Simulation summary

Formula  Symmetry  Method  Remark  Calculated band gap [eV]
Bi1 Pd1 Tb1  F-43m  r2SCAN+rVV10  4f levels left out  0.20